Computed values

A freestanding NW (wire axis ∥ [100], D = 0.46 nm) of Ag (Fm-3m) (temperature 300 K, axial current flow, 4 atoms in the 1D unit cell) was studied in PBEsol + non-self-consistent spin-orbit coupling on rescaled r²SCAN geometries (remark: not checked against measurements), where its ballistic conductance equals 3.00 G₀, its ballistic conductance per cross-sectional area equals 1.42 ×10¹⁵ S/m², its ratio to the bulk's ballistic conductance per area equals 1.63 and its ratio to the bulk's conductivity (at the same constant relaxation time) equals 1.09.
A freestanding NW (wire axis ∥ [111], D = 0.48 nm) of Cu (Fm-3m) (temperature 300 K, axial current flow, 10 atoms in the 1D unit cell) was studied in r2SCAN (remark: not checked against measurements; partly reconstructed from the ideal cut), where its ballistic conductance equals 3.00 G₀, its ballistic conductance per cross-sectional area equals 1.26 ×10¹⁵ S/m², its ratio to the bulk's ballistic conductance per area equals 1.13 and its ratio to the bulk's conductivity (at the same constant relaxation time) equals 1.09.
A free-standing 0.59 nm diameter [001] nanowire of IrSi (Pnma) (12 atoms per repeat, as Ir6Si6, 300 K, current along the wire) was studied in r2SCAN (remark: not checked against measurements; partly reconstructed from the ideal cut; magnetic here, unlike the bulk, perhaps spuriously; its moments gain little, and may vanish with more k-points), where its ballistic conductance equals 2.21 G₀, its ballistic conductance per cross-sectional area equals 0.632 ×10¹⁵ S/m², its ratio to the bulk's ballistic conductance per area equals 1.99, its ratio to the bulk's conductivity (at the same constant relaxation time) equals 3.08 and its share of the ballistic conductance in the majority spin channel equals 55 %.
A freestanding NW (wire axis ∥ [110], D = 0.47 nm) of NiSi2 (Fm-3m) (longitudinal transport at 300 K, one 5-atom Ni2Si3 unit per period) was studied in r2SCAN (remark: not checked against measurements; magnetic here, unlike the bulk, perhaps spuriously; its moments gain little, and may vanish with more k-points), where its ballistic conductance (Fermi level shifted by -0.2 eV) equals 3.19 G₀, its ballistic conductance (Fermi level shifted by -0.1 eV) equals 2.69 G₀, its ballistic conductance (Fermi level shifted by +0.1 eV) equals 2.23 G₀ and its ballistic conductance (Fermi level shifted by +0.2 eV) equals 1.36 G₀.
A freestanding NW (wire axis ∥ [001], D = 0.59 nm) of Mo2N (I4_1/amd) (longitudinal transport at 300 K, one 18-atom Mo12N6 unit per period) was studied in RPBE on rescaled r²SCAN geometries (remark: not checked against measurements; gapped, so only thermal carriers conduct and the value is very unsure), where its ballistic conductance equals 0.138 G₀, its ballistic conductance per cross-sectional area equals 0.0387 ×10¹⁵ S/m², its ratio to the bulk's ballistic conductance per area equals 0.0448 and its ratio to the bulk's conductivity (at the same constant relaxation time) equals 0.0210.
A free-standing 0.49 nm diameter [111] nanowire of Ta (Im-3m) (3 atoms per repeat, 300 K, current along the wire) was studied in r2SCAN (remark: not checked against measurements; magnetic here, unlike the bulk, perhaps spuriously; functionals differ widely on its moments; another spin state competes), where its ballistic conductance (Fermi level shifted by -0.2 eV) equals 3.76 G₀, its ballistic conductance (Fermi level shifted by -0.1 eV) equals 3.49 G₀, its ballistic conductance (Fermi level shifted by +0.1 eV) equals 3.45 G₀ and its ballistic conductance (Fermi level shifted by +0.2 eV) equals 3.15 G₀.
A freestanding NW (wire axis ∥ [001], D = 0.48 nm) of CuAl2 (I4/mcm) (longitudinal transport at 300 K, one 6-atom Al4Cu2 unit per period) was studied in RPBE on rescaled r²SCAN geometries (remark: not checked against measurements; gapped, so only thermal carriers conduct and the value is very unsure), where its ballistic conductance equals 1.01 G₀, its ballistic conductance per cross-sectional area equals 0.417 ×10¹⁵ S/m², its ratio to the bulk's ballistic conductance per area equals 0.369 and its ratio to the bulk's conductivity (at the same constant relaxation time) equals 0.185.
A freestanding NW (wire axis ∥ [110], D = 0.45 nm) of Nb (Im-3m) (temperature 300 K, axial current flow, 4 atoms in the 1D unit cell) was studied in RPBE on rescaled r²SCAN geometries (remark: not checked against measurements; the k-mesh may miscount a channel; run without spin, though it may be magnetic), where its ballistic conductance (Fermi level shifted by -0.2 eV) equals 5.92 G₀, its ballistic conductance (Fermi level shifted by -0.1 eV) equals 5.95 G₀, its ballistic conductance (Fermi level shifted by +0.1 eV) equals 4.71 G₀ and its ballistic conductance (Fermi level shifted by +0.2 eV) equals 3.99 G₀.